Formula; Case; Method; Bader charge of As (mean over 2 atoms 3.9 Å from the defect's centre) [e]; Bader charge of Ga (mean over 2 atoms 4.5 Å from the defect's centre) [e]; Bader charge of As (one atom 5.0 Å from the defect's centre) [e]; Bader charge of Ga (one atom 5.0 Å from the defect's centre) [e]; Bader charge of As (mean over 3 atoms 5.5 Å from the defect's centre) [e]
ZB GaAs; pair made of a Sn-on-Ga substitution and an As-on-Ga antisite defect, in the q = +1 charge state; r2SCAN; -0.67; 0.67; -0.66; 0.67; -0.66